PET-OMat-S+D3(BJ) (machine-learned potential) predicts that BiAsS2I2 [Pmc21] has a highest zone-center phonon frequency of the computed cell of 350.5 cm⁻¹.
PBE predicts that MnNiSeTe(11-20) [No. 156] (film thickness 3.9 Å) (remark: doubtful) has a density of states within about 0.2 eV of the Fermi energy of 0.639 states/eV per atom, a degree of spin polarisation around EF of 78.21 % and a maximum atom-resolved spin moment of 3.609 μ_B.
PBEsol gives the (010) surface of InAl2PAs2 [Cm] (8.1 Å film) an average nearest-neighbour interatomic distance of 2.412 angstrom, a slab thickness between the outermost nuclei of 6.750 angstrom and a min. internuclear distance of 2.325 angstrom.
HSE06 gives InGa2Al3As6 [No. 6] a theoretical width of the largest electronic gap close to EF of 1.620 eV and a theoretical electronic gap between occupied and empty levels of 1.620 eV.
PBE predicts that MoSeTe [P63mc] has an electron effective mass of 0.55 mₑ.
PBEsol gives the (001) surface of NaTl [Fd-3m] (7.5 Å film) a work function of 3.1 eV.
PBEsol gives a two-dimensional crystal of TaPt3S8 (remark: doubtful: it includes the strain energy of another functional's geometry) a mixing energy relative to isostructural TaS2 and PtS2 sheets of 105.5 meV atom⁻¹.
MACE-MPA-0 (machine-learned potential) predicts that the (111) surface of IrAl3 [Pm-3m] (6.7 Å film) has a γ_surf of 0.9 J/m2.